Calculated properties

## Pb4CdSe2Te3 [R3m]
DFT (r2SCAN) results
direction-averaged hole mass mh (harmonic mean): 0.238 mₑ

## NaCdI3 [R-3]
DFT (LDA) results
remark: doubtful
direction-averaged hole mass mh (harmonic mean): 0.878 mₑ

## Mo4SSe6Te [Cm]
TASK results
direction-averaged hole mass mh (harmonic mean): 0.961 mₑ

## half-Heusler YNiSb
DFT (r2SCAN) results
direction-averaged hole mass mh (harmonic mean): 0.225 mₑ

## monoclinic NaGaCl3Br [Cm]
DFT-PBEsol results
remark: doubtful
direction-averaged hole mass mh (harmonic mean): 1.986 mₑ

## Cd3Zn2Se3Te2 [Cm], -1.5% uniaxial strain along [100]
DFT-PBEsol results
direction-averaged hole mass mh (harmonic mean): 0.404 mₑ
strain-induced change in total energy: 1.236 meV/atom
uniaxial stress (+ tensile, − compressive): -0.899 GPa

## triclinic C18H16N4O2 [P-1], at p = 4 GPa
DFT (LDA) results
remark: doubtful
direction-averaged hole mass mh (harmonic mean): 3.046 mₑ

## tetragonal Rb2ZnSnTe4 [I-42m], -1.5% axial strain in the [001] direction
DFT-PBEsol results
direction-averaged hole mass mh (harmonic mean): 0.647 mₑ
strain-induced change in total energy: 1.166 meV/atom
uniaxial stress (+ tensile, − compressive): -0.688 GPa

## orthorhombic Ti3Pd3GeSi2 [Imm2]
DFT (r2SCAN) results
direction-averaged hole mass mh (harmonic mean): 0.823 mₑ
50th-percentile optical transition energy: 2.695 eV

## tetragonal ordered Mg0.4Hg0.4Zn0.2Te [I-4m2], (001)-plane biaxial strain: -1%
vdW-DF-C09 results
direction-averaged hole mass mh (harmonic mean): 0.198 mₑ

## monoclinic LiFeBr2I2 [C2], (001)-plane biaxial strain: +1.5%
DFT-PBEsol results
remark: doubtful
direction-averaged hole mass mh (harmonic mean): 1.483 mₑ

## monoclinic Sn2BiAsSe2S3 [Cm]
DFT (r2SCAN) results
remark: doubtful: the gap is so narrow that the bands may be inverted
direction-averaged hole mass mh (harmonic mean): 0.394 mₑ

## C22H14N2 [P21/c], at 4 GPa
r2SCAN+D3(BJ) results
direction-averaged hole mass mh (harmonic mean): 1.542 mₑ

## Cs3NaS2 [P-4m2]
DFT (r2SCAN) results
direction-averaged hole mass mh (harmonic mean): 2.247 mₑ

## monoclinic Ba2Bi2O7 [C2/m], (010)-plane biaxial strain: -3.6%
DFT-PBEsol results
remark: doubtful
direction-averaged hole mass mh (harmonic mean): 1.818 mₑ

## orthorhombic Cs2K2HfSe4 [C222]
DFT-PBEsol results
remark: doubtful
direction-averaged hole mass mh (harmonic mean): 4.903 mₑ